Crystal  Case  Method  Remark  Minimum Sb-Co distance from the solute [Å]  Minimum Sb-Si distance from the solute [Å]  Minimum Sb-N distance from the solute [Å]  QTAIM charge of the Sb solute [e]  V_Voronoi of the Sb solute [Å³]
Si-site Sb at the coincidence heterointerface of CoSi2(111) (Si termination) with TaN(0001) (WC prototype, N termination)  most stable site, one solute atom per 0.86 nm², matched at 7:12 surface cells, rotated by 10.9°, TaN strained by -2.2% and -2.2%  r2SCAN  an idealized interface, with no sites tried inside the TaN; a lower structure may exist; the clean interface may be only metastable  2.47  2.78  2.87  0.23  15.9